First-principles data

| formula | symmetry | functional | remark | energy of mixing from Cs2YAsSe and Cs2ScAsSe in the P-6m2 structure [meV/atom] |
|---|---|---|---|---|
| Cs₆YSc₂As₃Se₃ | P6̄2m, hexagonal | PBE0 | doubtful: it includes the strain energy of another functional's geometry | -2.802 |